At the LDA level, a neutral vacant O site (next to 1 Mg and 3 Zn) in ZnMgO₂ (space group P3m1) (36-atom supercell, elemental reference states) (remark: doubtful: it includes the strain energy of another functional's geometry) shows a formation energy of 5.03 eV.
According to SevenNet-0 (machine-learned potential), a neutral vacant O site (site 2 of 2) in AlSc₃O₆ (space group R3) (40-atom supercell, elemental reference states) has a formation energy of 6.93 eV.